Task: estimate the r2SCAN result for Ni3Sn4 [C2/m] (Ni3Sn4-type structure, axes b < c < a, β = 105°, in shear on (100) along [010], other stresses relaxed) (remark: not checked against measurements).
Answer: engineering shear strain at peak shear stress 24.5 %

Q: What does RPBE give for cobalt disilicide [Fm-3m, cubic] (fluorite-type structure, in shear on (110) along [001], other stresses relaxed) (remark: not checked against measurements; in r2SCAN an instability sets in before the peak)?
A: The engineering shear strain at peak shear stress is 33.6 %.

Task: estimate the RPBE result for ZrAl3 [I4/mmm] (D023 structure, in shear on (010) along [100], other stresses relaxed) (remark: not checked against measurements).
Answer: engineering shear strain at peak shear stress 26 %

Task: estimate the RPBE result for tungsten monocarbide [P-6m2, hexagonal] (WC-type structure, in shear on (11-20) along [0001], other stresses relaxed) (remark: not checked against measurements).
Answer: engineering shear strain at peak shear stress 21 %